With r2SCAN+rVV10, we obtain for the etch step (*Ge)(*GeH)GeF2 + H2O(g) → (*GeH)GeF2(OH) + *GeH (H2O breaking the Ge-Ge back bond; once the site has reacted with 1 HF) on H-covered Ge(110) with one adatom bound to each topmost Ge (1.36 nm² cell) (remark: not checked against measurements) an adsorption energy before reaction (negative if bound) of -0.29 eV and a reaction energy (from the separated reactants to the product) of -0.26 eV.
With r2SCAN+rVV10, we obtain for the reaction Cl(g) + H* → HCl(g) (abstraction by a radical) at a surface C atom on H-terminated diamond(111) (0.88 nm² cell) (remark: not checked against measurements) an adsorption energy before reaction (negative if bound) of -1.23 eV and a reaction energy (from the separated reactants to the separated products) of -0.21 eV.
With ωB97M-V//r2SCAN+rVV10, we obtain for the reaction O-SbCl2* + H2S → O-SbCl(SH)* + HCl (co-reactant's ligand exchange; following O-H* + SbCl3 → O-SbCl2* + HCl; the grafted Sb is bonded to one O of the surface) on hydroxylated α-cristobalite SiO2(101) with 4.9 single silanols per nm² (1.63 nm² cell) (remark: not checked against measurements) an adsorption energy before reaction (negative if bound) of -0.44 eV, a reaction energy (from the separated reactants to the separated products) of 0.34 eV, a reaction energy (from the separated reactants to the separated products, at the best site found) of 0.27 eV, a reaction energy (from the separated reactants to the adsorbed products, before desorption) of 0.22 eV and a desorption energy of the gaseous product of 0.13 eV.
Calculations on the reaction N-AlEt2* + N2H4 → N-AlEt(NHNH2)* + C2H6 (co-reactant's ligand exchange; following N-H* + AlEt3 → N-AlEt2* + C2H6; the grafted Al is bonded to one N and two NH2 of the surface) on β-Si3N4(0001) with 6.0 NH2 and 6.0 NH per nm² (1.50 nm² cell) with r2SCAN+rVV10 (remark: not checked against measurements) yield an adsorption energy before reaction (negative if bound) of -0.56 eV, a reaction energy (from the separated reactants to the separated products) of -0.95 eV, a reaction energy (from the separated reactants to the separated products, at the best site found) of -1.54 eV, a reaction energy (from the separated reactants to the adsorbed products, before desorption) of -1.21 eV and a desorption energy of the gaseous product of 0.26 eV.
Calculations on the etch step (*Ge)(*Si)GeF2 + HF(g) → (*Si)GeF3 + *GeH (HF breaking the Ge-Ge back bond; once the site has reacted with 1 HF) on Si0.5Ge0.5(100)-(2×1), with one H on each dimer atom (at the Ge that starts bonded to F at 1.75, F at 1.77, Si at 2.39 and Ge at 2.43 Å, whose 2.43 Å bond breaks, 1.22 nm² cell) with r2SCAN+rVV10 (remark: not checked against measurements; one random arrangement of the alloy) yield an adsorption energy before reaction (negative if bound) of -0.48 eV and a reaction energy (from the separated reactants to the product) of -0.07 eV.
With rev-vdW-DF2//r2SCAN+rVV10, we obtain for the reaction Cl(g) + H* → HCl(g) (abstraction by a radical) at a surface Si atom on H:3C-SiC(001) (2×1 reconstruction) (1.52 nm² cell) (remark: not checked against measurements; an electron probably moves on adsorption; the surface has already gained unpaired spins) an adsorption energy before reaction (negative if bound) of -1.34 eV.
With r2SCAN+rVV10, we obtain for the reaction O-H* + GaI3 → O-GaI2* + HI (first ligand exchange) on hydroxylated β-Ga2O3 substrate, (010) face, OH site density 5.8 nm^-2 (terminal) and 5.8 nm^-2 (bridging) (1.37 nm² cell) (remark: not checked against measurements) an adsorption energy before reaction (negative if bound) of -1.78 eV, a reaction energy (from the separated reactants to the separated products) of -1.05 eV, a reaction energy (from the separated reactants to the adsorbed products, before desorption) of -1.10 eV and a desorption energy of the gaseous product of 0.06 eV.
With RPBE//r2SCAN+rVV10, we obtain for the etch step (*N)(*O)2Si(NH2) + HF(g) → (*N)(*O)2SiF + NH3(g) (HF replacing NH2) on non-crystalline Si2N2O with functional groups at areal densities of 1.7 nm⁻² (NH2), 3.4 nm⁻² (OH) and 3.4 nm⁻² (NH) (at the Si that starts bonded to O at 1.63, O at 1.64, N at 1.71 and N at 1.72 Å, whose 1.71 Å bond breaks, 1.18 nm² cell) (remark: not checked against measurements; one patch of a glass that a learned potential made; one site of one small amorphous model; the surface is metastable, as it has a lower form) an adsorption energy before reaction (negative if bound) of -0.61 eV.
Calculations on the reaction O-H* + MoO2Cl2 → O-MoO2Cl* + HCl (first ligand exchange) on hydroxylated monoclinic ZrO2(-111), with 2.3 terminal OH, 2.3 bridging OH and 2.3 H2O per nm² (1.33 nm² cell) with rev-vdW-DF2//r2SCAN+rVV10 (remark: not checked against measurements; includes a rearrangement of the surface; other bonds change too) yield an adsorption energy before reaction (negative if bound) of -1.89 eV.
With HSE06-D3(BJ)//r2SCAN+rVV10, we obtain for the reaction CBr4(g) → CBr3* + Br* (dissociative adsorption; CBr3 goes to the In atom and Br to the As atom) at two bonded surface atoms (bare In and bare As) on clean InAs(110) surface (1.57 nm² cell) (remark: not checked against measurements) an adsorption energy before reaction (negative if bound) of -0.83 eV and a reaction energy (from the separated reactants to the product, at the best site found) of -2.68 eV.
Calculations on the etch step *HfBr3 + HBr(g) → *HfBr3-Br + H (on 1 O), where Br is shared with Hf and Hf (HBr splitting its H-Br bond; once the site has reacted with 3 HBr) on bare amorphous HfO2 surface (1.19 nm² cell) with rev-vdW-DF2//r2SCAN+rVV10 (remark: not checked against measurements; one patch of a glass that a learned potential made) yield an adsorption energy before reaction (negative if bound) of -0.24 eV.
With r2SCAN+rVV10, we obtain for the ligand transfer F* + CH3COOH → CH3COO* + HF, which hands CH3COO to a top Hf atom (originally bonded to 6 F) on HfF4 (100) (1.52 nm² cell) (remark: not checked against measurements) an adsorption energy before reaction (negative if bound) of -1.91 eV, a reaction energy (from the separated reactants to the adsorbed products, before desorption) of -1.06 eV and a reaction energy (from the separated reactants to the separated products, in the surface's lowest form found) of -0.82 eV.
Calculations on the ligand transfer F* + Hacac → acac* + HF, which hands acac to a top Al atom (originally bonded to 3 N and 3 F) on AlN(0001), with three F for every four top Al atoms (1.33 nm² cell) with ωB97M-V//r2SCAN+rVV10 (remark: not checked against measurements; the polar slab has an unscreened field) yield an adsorption energy before reaction (negative if bound) of -3.74 eV, a reaction energy (from the separated reactants to the adsorbed products, before desorption) of -3.60 eV and a reaction energy (from the separated reactants to the separated products, in the surface's lowest form found) of -2.20 eV.
With RPBE//r2SCAN+rVV10, we obtain for the etch step (*Ge)2(*SiCl)SiCl + Cl(g) → (*Ge)(*SiCl)SiCl2 + *Ge• (Cl• breaking the Si-Ge back bond, from the Si side; Ge in place of two of the site's Si neighbours) on Si(100)(2×1)-Cl, one Cl atop each dimer atom (1.18 nm² cell) (remark: not checked against measurements; without the halogen atom's spin-orbit coupling) an adsorption energy before reaction (negative if bound) of -0.13 eV.
With rev-vdW-DF2//r2SCAN+rVV10, we obtain for the reaction NH3 → NH2* + H* (dissociative adsorption) on clean (111) surface of Al (1.10 nm² cell) (remark: not checked against measurements) an adsorption energy before reaction (negative if bound) of -0.71 eV, a reaction energy (from the separated reactants to the product) of -0.05 eV and a reaction energy (from the separated reactants to the product, at the best site found) of -0.47 eV.
Calculations on the reaction H(g) + SiH2Cl* → SiH2* + HCl(g) (abstraction by a radical) at a surface C atom on otherwise H-covered diamond(001)-2×1 (a neighbouring C bears H, 1.01 nm² cell) with ωB97M-V//r2SCAN+rVV10 with a CCSD(T) cluster correction (remark: not checked against measurements) yield an adsorption energy before reaction (negative if bound) of 0.01 eV, a reaction energy (from the separated reactants to the separated products) of 0.33 eV, a reaction energy (from the separated reactants to the adsorbed products, before desorption) of 0.16 eV and a desorption energy of the gaseous product of 0.17 eV.
Calculations on the reaction ZnEt2 → ZnEt* + Et* (dissociative adsorption) on monolayer MoS2, with one top S in 16 missing (1.40 nm² cell) with RPBE//r2SCAN+rVV10 (remark: not checked against measurements) yield an adsorption energy before reaction (negative if bound) of 0.37 eV and a reaction energy (from the separated reactants to the product, at the best site found) of 2.09 eV.
Calculations on the ligand transfer F* + Hhfac → hfac* + HF, which hands hfac to the added Ga atom (originally bonded to 6 F) on GaF3(01-12) carrying one additional GaF3 formula unit (2.01 nm² cell) with HSE06-D3(BJ)//r2SCAN+rVV10 (remark: not checked against measurements) yield an adsorption energy before reaction (negative if bound) of -0.68 eV and a reaction energy (from the separated reactants to the separated products, in the surface's lowest form found) of -0.49 eV.
Calculations on the reaction OH* + HCOOH → O2CH* + H2O (surface group's replacement) on hydroxylated bixbyite In2O3(111) with 3.4 bridging OH/nm² (1.78 nm² cell) with HSE06-D3(BJ)//r2SCAN+rVV10 (remark: not checked against measurements; a more strongly bound state lies off this path) yield an adsorption energy before reaction (negative if bound) of -0.90 eV.
With RPBE//r2SCAN+rVV10, we obtain for the reaction ZnEt2 → ZnEt* + Et* (dissociative adsorption) on clean RuO2(110) (1.18 nm² cell) (remark: not checked against measurements; its electronic state is in doubt; r2SCAN+rVV10's magnetism here may be an artefact) an adsorption energy before reaction (negative if bound) of 0.28 eV, a reaction energy (from the separated reactants to the product) of -0.20 eV and a reaction energy (from the separated reactants to the product, at the best site found) of -1.13 eV.
With RPBE//r2SCAN+rVV10, we obtain for the ligand transfer F* + AlCl(CH3)2 → Cl* + AlF(CH3)2, which hands Cl to a top Ni atom (originally bonded to 5 F) on NiF2 (110) (1.20 nm² cell) (remark: not checked against measurements) an adsorption energy before reaction (negative if bound) of -0.60 eV.
Calculations on the reaction Bi(CH3)3(g) → Bi(CH3)2* + CH3* (dissociative adsorption; Bi(CH3)2 goes to the In atom and CH3 to the P atom) at the two atoms of one dimer (bare In and bare P) on clean InP(001)-2×4 with heterodimers (2.77 nm² cell) with rev-vdW-DF2//r2SCAN+rVV10 (remark: not checked against measurements) yield an adsorption energy before reaction (negative if bound) of -0.53 eV and a reaction energy (from the separated reactants to the product) of -1.25 eV.
With RPBE//r2SCAN+rVV10, we obtain for the etch step *Ga + *NH2 + HF(g) → *Ga-F + NH3(g) (HF turning NH2 into NH3; once the site has reacted with 1 HF) on GaN(10-10) surface with one NH2 on every surface Ga atom and one H on every surface N atom (0.99 nm² cell) (remark: not checked against measurements) an adsorption energy before reaction (negative if bound) of -0.34 eV, a reaction energy (from the separated reactants to the separated products) of -0.75 eV, a reaction energy (from the separated reactants to the separated products, at the best site found) of -1.24 eV and a reaction energy (from the separated reactants to the adsorbed products, before desorption) of -0.04 eV.
With r2SCAN+rVV10, we obtain for the ligand transfer F* + BBr3 → Br* + BFBr2, which hands Br to a top Al atom (originally bonded to 6 F) on sixfold-coordinated site on the α-AlF3 (01-12) surface (1.92 nm² cell) (remark: not checked against measurements) an adsorption energy before reaction (negative if bound) of -1.14 eV, a reaction energy (from the separated reactants to the separated products) of -0.31 eV, a reaction energy (from the separated reactants to the adsorbed products, before desorption) of -1.38 eV and a desorption energy of the gaseous product of 1.07 eV.